Computed values

compound	space group	case	method	remark	result	experiment
TiIrSi2	P21/m	neutral Ti-on-Ir antisite, 32-atom cell, from the pure elements	PBEsol	-	energy of formation 0.77 eV	-
Mg$_{3}$ZnO$_{4}$	R-3m	neutral vacancy on the magnesium sublattice (site 1 of 2), 32-atom cell, from the pure elements	WC	doubtful: it includes the strain energy of another functional's geometry	energy of formation 8.23 eV	-
In$_{2}$AlGaO$_{6}$	R3	-	PBEsol	-	bulk modulus 179 GPa	-
Al4P2SbAs	Pm	-	PBE	doubtful: it includes the strain energy of another functional's geometry	formation energy referenced to the R3m phases of Al$_{2}$PAs and Al$_{2}$PSb 11.51 meV atom⁻¹	-
(11-20) WCo surface	P-6m2	6.7 Å film	MACE-MPA-0 (machine-learned potential)	-	E$_{surf}$ 2.70 J/m²	-
NaLiTa$_{2}$O$_{6}$	R3	neutral lithium-on-sodium antisite, 40-atom cell, from the pure elements	WC	doubtful: it includes the strain energy of another functional's geometry	energy of formation -0.11 eV	-
(11-20) GaAl$_{2}$As$_{3}$ surface	P3m1	8.0 Å film	LDA	doubtful: it includes the strain energy of another functional's geometry	E$_{surf}$ 0.85 J/m²	-
chalcopyrite CdGeAs2	I-42d	-	r2SCAN	-	cell parameter a 5.987 Å; lattice constant c 11.27 Å	a = 5.943, c = 11.217 Å (tetragonal)